Simulation summary

Compound  Space group  Theory  Distance to the convex hull [meV/atom]  Crystal binding energy relative to isolated atoms [eV per atom]  Density ρ [g/cm^3]  Formation energy with SOC [eV per atom]
Hg2SiS4  I-42m  r2SCAN+rVV10  12  3.11  5.47  -0.456